zirconium selenide (ZrSe₂) (P2₁/c) was studied in r2SCAN meta-GGA, where its V/N equals 23.8 Å³/atom. Within DFT-LDA, sodium lithium antimonide (Na₂LiSb) (P6₃mc) is found to have a B0 of 21 GPa.